Interstitial W in 4H-SiC (P63mc) (4H polytype, neutral, 1e20 defects/cm³) was studied in HSE06 (partly with r2SCAN force constants) + T-matrix and Boltzmann transport (remark: the same calculation in r2SCAN missed its lab check; from a small supercell, whose images affect the defect strongly), where its 300 K lattice thermal conductivity k⊥c equals 106 W/m·K and its c-axis lattice thermal conductivity κL at room temperature equals 102 W/m·K.